Calculated properties

r²SCAN+rVV10 gives ZnInSnN3 (space group #9) a density of 6.72 g/cm³, an energy above competing phases of 13 meV/atom and a cohesive energy of 3.84 eV/atom.

r2SCAN gives BaPb2TeSe2 (space group P-3m1) an electronic permittivity by r2SCAN of 10.43.